Simulation summary

DFT (r2SCAN) gives NpGa₄ (Imma, no. 74) a mean Bader charge (Np) of 1.20 e and a mean Bader charge (Ga) of -0.30 e.
DFT (r2SCAN) gives Mg₂IrBi (P4/mmm, no. 123) a width of hyperbolic range of 0.00 eV and a mean interband ε2 from 800 to 2500 nm of 19.
DFT (r2SCAN) predicts that PrCrO4Cl (C2/m) (remark: 4f levels left out) has an energy above hull of 0.0 meV/atom and a density of 3.91 g/cm³.
r2SCAN+rVV10 predicts that TiGeSe4 (Cmc21) has an electrons per atom (filled shells, Ti 3d) of 2.8, a band centre from the valence band top (filled shells, Ti 3d) of -2.51 eV, an electrons per atom (filled shells, Ge 4s) of 1.5, a band centre from the valence band top (filled shells, Ge 4s) of -8.30 eV, an electrons per atom (filled shells, Ge 4p) of 2.3 and an electrons per atom (filled shells, Se 4p) of 4.3.
DFT (r2SCAN) gives MgPtZn₃ (Cmcm, no. 63) a formation energy of -0.4 eV per atom.
r2SCAN+U predicts that Cs₂NaNpF₆ (Fm3̄m, no. 225) has a volume of 20 Å³ per atom.
DFT (r2SCAN) gives WNi5Ir6 (Immm) a computed band gap with spin-orbit coupling of 0.00 eV.
DFT (r2SCAN) predicts that Au₂InSn (Pm, no. 6) has an electrons per atom (filled shells, Sn 5s) of 1.7, a band centre from the Fermi level (filled shells, Sn 5s) of -7.04 eV, an electrons per atom (filled shells, Sn 5p) of 2.5 and a band centre from the Fermi level (filled shells, Sn 5p) of -3.70 eV.
DFT (r2SCAN) gives Zr₃Pt₃Sb₄ (I4̄3d, no. 220) a mean Bader basin volume (Zr) of 14.8 Å³, a mean Bader basin volume (Pt) of 23.5 Å³ and a mean Bader basin volume (Sb) of 24.0 Å³.
DFT (r2SCAN) predicts that Y3Mg3PdCuAg (P-6) has a nearest neighbours (Mg–Cu) of 2.71 Å, a nearest neighbours (Mg–Ag) of 2.94 Å, a nearest neighbours (Mg–Pd) of 2.95 Å and a nearest neighbours (Y–Pd) of 2.98 Å.
DFT (r2SCAN) gives EuOsRhSi₂ (I4̄m2, no. 119) a mean Bader basin volume (Eu) of 17.7 Å³, a mean Bader basin volume (Os) of 22.4 Å³, a mean Bader basin volume (Rh) of 18.8 Å³ and a mean Bader basin volume (Si) of 13.7 Å³.
r2SCAN+U+rVV10 predicts that TlFeBr₄ (I4₁/amd, no. 141) has a sizes of spin moments (with spin-orbit coupling, Fe) of 3.87 μB.
DFT (r2SCAN) predicts that Ti₆CuAl₅ (Cmmm, no. 65) has an elastic constant (C11) of 170 GPa, an elastic constant (C12) of 107 GPa, an elastic constant (C13) of 71.6 GPa, an elastic constant (C22) of 163 GPa, an elastic constant (C23) of 75.3 GPa and an elastic constant (C33) of 210 GPa.
DFT (r2SCAN) predicts that HgRhTeO₆ (C2/c, no. 15) has a Curie temperature of 41 K, a mean field temperature of 63 K, a Curie Weiss temperature of 63 K, a magnon bandwidth of 62 meV, a spin wave stiffness of 83 meV Å² and an exchange stiffness of 0.29 pJ/m.
DFT (r2SCAN) predicts that Sc₃NiAl₂ (P4/mmm, no. 123) has a colour CIELAB (L*) of 77, a colour CIELAB (a*) of -2, a colour CIELAB (b*) of 4 and a colour CIELAB (C*) of 4.
r2SCAN+rVV10 predicts that La₈Ir₃AsTe₄ (R3̄m, no. 166) has a resistivity times mean free path along worst axis of 43.4 ×10⁻¹⁶ Ω m² and a spin polarisation of current of -3 %.
hybrid DFT (HSE06) gives C9H8N2S (P43) a computed band gap of 3.6 eV.
DFT (r2SCAN) predicts that RbPu₂F₇ (Cmmm, no. 65) has a hole mass (along a) of 20 m_e and a hole mass (along b) of 46 m_e.
r2SCAN+rVV10 gives BaAu2SiTe4 (I-42m) an interband ε2 (3 eV) of 8.3 and an interband ε2 (5 eV) of 8.7.
DFT (r2SCAN) predicts that Ba₈Mg₂Au (C2/m, no. 12) (remark: metallic, and in good metals electrons carry most of the heat) has a bulk over shear modulus of 1.85, a longitudinal sound speed of 2.29 km/s, a transverse sound speed of 1.28 km/s, a mean sound speed of 1.43 km/s, a Debye temperature of 117 K and a minimum lattice thermal conductivity of 0.20 W/(m K).
r2SCAN+rVV10 shifted to the HSE06 gap predicts that Y(OH)₂I (P2₁/m, no. 11) has a refractive index at 589 nm (nearly perpendicular to the bc plane) of 2.02, a refractive index at 589 nm (along b) of 2.12 and a refractive index at 589 nm (at 9° from c) of 2.14.
DFT (r2SCAN) gives Ti₈NiAg₃ (P4/mmm, no. 123) an elastic constant (C11) of 217 GPa, an elastic constant (C12) of 55.3 GPa, an elastic constant (C13) of 111 GPa, an elastic constant (C33) of 154 GPa, an elastic constant (C44) of 81.4 GPa and an elastic constant (C66) of 39.3 GPa.
r2SCAN+rVV10 predicts that Na₃TeCl₇ (Cm, no. 8) has a distance to the next valence band of 0.21 eV.
DFT (r2SCAN) predicts that KAgZrS₃ (P2₁/m, no. 11) has an electron density of states mass of 1.3 m_e, an effective density of conduction states at 300 K of 3.9e+19 per cm³, a distance to the next conduction band of 0.20 eV, a hole mass of 1.1 m_e, a hole density of states mass of 2.1 m_e and an effective density of valence states at 300 K of 7.8e+19 per cm³.
DFT (r2SCAN) gives CaMn₄Ge₆ (I4̄2m, no. 121) an electrons per atom (filled shells, Mn 3d) of 5.8, a band centre from the Fermi level (filled shells, Mn 3d) of -2.67 eV, an electrons per atom (filled shells, Ge 4s) of 1.6, a band centre from the Fermi level (filled shells, Ge 4s) of -8.68 eV, an electrons per atom (filled shells, Ge 4p) of 2.9 and a band centre from the Fermi level (filled shells, Ge 4p) of -3.28 eV.
r2SCAN+U predicts that BaCr₄Sb₂O₁₂ (I4/m, no. 87) has an electrons per atom (filled shells, Sb 5p) of 1.0, a band centre from the valence band top (filled shells, Sb 5p) of -5.54 eV, an electrons per atom (filled shells, O 2p) of 5.1 and a band centre from the valence band top (filled shells, O 2p) of -3.44 eV.
DFT (r2SCAN) gives sinhalite (MgAlBO₄) an electrons per atom (filled shells, Al 3p) of 0.7, a band centre from the valence band top (filled shells, Al 3p) of -3.77 eV, an electrons per atom (filled shells, B 2p) of 1.0, a band centre from the valence band top (filled shells, B 2p) of -4.64 eV, an electrons per atom (filled shells, O 2p) of 5.1 and a band centre from the valence band top (filled shells, O 2p) of -2.57 eV.
DFT (r2SCAN) predicts that HfRh₄Al₃ (R3̄m, no. 166) has an interband ε2 (3 eV) of 11 and an interband ε2 (5 eV) of 9.3.
r2SCAN shifted to the HSE06 gap predicts that Rb3HSe2O8 (C2/m) has an onset of direct absorption at 1 per μm of 6.68 eV, a computed onset above band gap of 0.74 eV, an onset of direct absorption at 10 per μm of 7.14 eV, a direct absorption at 589 nm of 0.00 per μm and an efficiency of an ideal solar cell 0.5 μm thick by direct absorption of 0.0 %.
DFT (r2SCAN) predicts that SrLu₂O₄ (Cmcm, no. 63) has an elastic constant (C11) of 297 GPa, an elastic constant (C12) of 70.1 GPa, an elastic constant (C13) of 61.6 GPa, an elastic constant (C22) of 242 GPa, an elastic constant (C23) of 113 GPa and an elastic constant (C33) of 226 GPa.
hybrid DFT (HSE06) gives RbS₂ (I4̄2d, no. 122) a computed least direct gap of 3.01 eV and a computed band gap with spin-orbit coupling of 3.00 eV.
DFT (r2SCAN) predicts that Ti₃Nb₃B₄ (Amm2, no. 38) has a shear modulus of 148 GPa, a Young's modulus of 361 GPa, a Poisson ratio of 0.22, a density of 6.36 g/cm³, a hydrostatic bulk modulus of 214 GPa and a universal anisotropy index of 0.11.